Calculated properties

monoclinic (P21/c) Hf0.5Zr0.5O2 with La on 6.25% and Si on 3.12% of cation sites and compensating vacancies on 1.56% of O sites, fully relaxed, single Zr15Hf14La2SiO63 SQS; HSE (remark: not checked against measurements); average high-frequency dielectric constant ε∞: 4.28
Pd2Si (P-62m), (10-11) surface, outer planes as cut: PdSi/Si/Pd/Pd at depths of 0.0/0.5/0.7/1.2 Å; optB88-vdW//rev-vdW-DF2 (remark: not checked against measurements); E_surf (at mid-range chemical potentials): 1.62 J/m²
low quartz (SiO2), (O_i + O_i) complex, charge 0, spin 1, about C1 symmetry, nucleus: Si with 4 O at 1.60 to 1.62 Å, 2.82 Å from the atom with the most spin; PBEsol on HSE06 geometries (remark: the isotropic part lacks core polarization); Si-29 contact hyperfine constant: -0.58 MHz; anisotropic part b of the silicon-29 hyperfine interaction (where A∥ = a + 2b): -0.49 MHz
bare (110)-oriented molybdenum surface, C atom (bonded to 2 H and 2 C; one of 2 alike) of intact adsorbed 3-hexyne, adsorption density 0.89 nm⁻²; r2SCAN+rVV10; d_min(C–H): 1.09 Å; largest bond length d(C–H): 1.12 Å; shortest C-C bond distance: 1.51 Å; C-C bond length (max): 1.52 Å; Δz above the uppermost heavy atom of the adsorbate-free surface: 2.8 Å
beta-Si3N4, Ge_N defect, defect charge +3, N site with CN = 3, host d(N–Si) = 1.73–1.74 Å; r²SCAN (remark: such values missed their lab check; the frozen core may make Si's shifts 10 to 20% too large); initial-state contribution to the Si 2p XPS binding-energy shift from the pristine crystal, averaged over 2 atoms 2.1 Å from the defect centre: 1.57 eV; Si 2p initial-state CLS (binding-energy scale, perfect-crystal reference) of one atom at a distance of 2.6 Å from the defect centre: 2.32 eV; initial-state contribution to the Si 2p XPS binding-energy shift from the pristine crystal, averaged over 2 atoms 3.5 Å from the defect centre: 1.77 eV
wurtzite GaN, (O_N + V_N) complex, at the global minimum of its migration energy profile; r²SCAN (remark: the pair may not be bound; a rival form or path lies close; not checked against measurements); P_min (q = +2, EF at VBM), lowest principal value of the elastic dipole tensor Pij (P > 0 for expansion): -3.5 eV; P2 (principal elastic dipole components ordered P1 ≤ P2 ≤ P3, positive = expansive), q = +2, EF = E_VBM: 1.8 eV; P1 in the +2 charge state for EF = Ev (elastic dipole principal values ordered P1 ≥ P2 ≥ P3, positive for dilatation of the crystal): 2.6 eV
InGaZnO4 (amorphous, quench rate = 270 K/ps), O atom (bonded to 1 In and 3 Zn; 3.12 Å from the defect) at interstitial H (charge -1; as H on metal; nearest metals Zn at 1.6 Å, In at 2.1 Å, Ga at 2.3 Å, Ga at 2.9 Å and Ga at 3.0 Å); r²SCAN (remark: not checked against measurements; a learned potential made the glass; usually not the lowest form at this charge; without the cell's charged background, about 0.2 eV higher per unit of positive charge; with the core hole its sign may differ); initial-state contribution to the O 1s binding energy shift from the average over O atoms in the defect-free film: -0.24 eV; ΔEB(O 1s, initial state) with respect to the same site in the defect-free cell: -0.09 eV
anatase TiO2, Sn_Ti defect, charge +1, spin 1/2, about C2v symmetry, nucleus: O with 3 Ti at 1.92 to 1.99 Å, 2.71 Å from the atom with the most spin, mean of 4 alike; DD-PBE0 on HSE06 geometries; isotropic ¹⁷O hyperfine constant A_iso: -8.35 MHz; ¹⁷O anisotropic hfi parameter (A∥ − a)/2: -8.34 MHz; N↑ − N↓ in the atom's Voronoi cell: 0.049 electrons
otherwise hydrogen-terminated GaN(0001) surface with one substitutional indium atom on the nearest same-sublattice top-layer site not bonded to the reaction site, reaction CH3* + H* → CH4(g) (recombinative desorption) at two neighbouring top atoms (Ga-CH3 and Ga-H), three-quarters of the surface atoms H-terminated, A = 1.05 nm² per cell; transition-state theory on rev-vdW-DF2//r2SCAN+rVV10 (remark: r2SCAN+rVV10 missed its lab check on barriers); log10(k/s⁻¹) at 700 °C: 1.1; log10(k/s⁻¹) at 900 °C: 3.1; log10(k/s⁻¹) at 1100 °C: 4.6
clean monoclinic ZrO2(-111), reaction SiMe3(NMe2) → SiMe3* + NMe2* (dissociative adsorption), 1.33 nm² slab cell; rev-vdW-DF2//r2SCAN+rVV10 (remark: r2SCAN+rVV10 missed its lab check on barriers; a lower path may exist); activation barrier relative to the adsorbed state: 1.03 eV; relative energy of the transition state (zero = separated reactants): -0.09 eV; barrier for the reverse reaction: 0.62 eV; effective energy barrier (largest climb from any state to any later state on the path): 1.03 eV
bare TiN(100), reaction [C5H7O2]* + Ru(dmbd)(CO)3 → [C5H7O2]Ru(dmbd)(CO)2* + CO (Ru(dmbd)(CO)3 = tricarbonyl(2,3-dimethylbutadiene)ruthenium) at a full inhibitor layer of acetylacetone (enol) (bound by Hacac → C5H7O2* + ½ H2; 3.4 per nm²), 1.78 nm² cell, gas at 10 Pa; transition-state theory on optB88-vdW//r2SCAN+rVV10 (remark: not checked against measurements; from a constrained structure, not a true saddle; its electronic state is in doubt; the final products' energy is unknown; with estimated vibrations); log10(net TOF / s⁻¹) at 150 °C, without competing reactions: -61.1; log10(net TOF / s⁻¹) at 250 °C, without competing reactions: -50.1; log10(net TOF / s⁻¹) at 350 °C, without competing reactions: -42.6
HfO2, O primary knock-on atom (PKA), monoclinic baddeleyite structure, axes a < b < c, β = 99°, bonded to 3 Hf, 192-atom cell at 0 K, kicked along [0.79 -1 0.68], 33° from pointing at a bonded neighbour, on a line that passes 1.0 Å from the O atom 2.6 Å ahead, one trajectory after a recoil of 29.7 eV; r2SCAN molecular dynamics; PKA displacement at t = 314.62 fs: 4.99 Å; PKA displacement at t = 468.37 fs: 4.92 Å
amorphous ternary oxide containing indium and zinc in a mole ratio of 1 to 1, O atom (bonded to 2 In and 2 Zn at 1.98 to 2.16 Å), pristine structure from quench run 2; HSE06 on r2SCAN geometries (remark: such values missed their lab check; a learned potential made the glass); ¹⁷O quadrupolar coupling constant C_Q: 1.84 MHz
defect-free O site near the all-amorphous interface of HfO2 on InGaZn4O7, 3.7 Å into the amorphous HfO2 from interface 1, total charge +1, reaction: O-H → H on another O, sought towards the channel's middle; r²SCAN (remark: one path at one site in one model; not checked against measurements); forward activation energy: 0.66 eV; reverse energy barrier: 0.22 eV; ΔE = E_final − E_initial: 0.44 eV
molybdenum on Si sites in the tetragonal MoSi2(110) / Ti-terminated TiN(111) coincidence interface, TiN strained 0.9% and 0.6% to fit a 4:9 surface-cell match at 0.1°, antisite density one per 0.71 nm²; GGA-PBEsol (remark: the same calculation in r2SCAN missed its lab check; an idealized interface, with no sites tried inside the TiN; the conductor would break within itself first); Rice–Wang ΔW per antisite atom segregated to the TiN fracture surface (negative if embrittling): 2.21 eV
Ru (0001), bare, reaction CHO2* → CHO* + O* at a full inhibitor layer of HCOOH (bound by HCOOH → CHO2* + ½ H2; 7.6 per nm²), lateral cell area: 1.57 nm²; r2SCAN+rVV10; dTS(C–O) of the bond cleaved in the reaction: 2.04 Å; lower bound on the imaginary frequency along the reaction coordinate at the transition state: 288 cm⁻¹